{"compound": "Ir2InGa", "space_group": "P4/mmm", "method": "mBEEF", "density of states within about 0.2 eV of the Fermi energy [states/eV per atom]": 0.296}
{"compound": "ScAgCd2", "space_group": "Fm-3m", "system": "on the lattice of ScAgZn2", "method": "LDA", "density of states within about 0.2 eV of the Fermi energy [states/eV per atom]": 0.334, "average Fermi velocity [10⁵ m/s]": 6.229}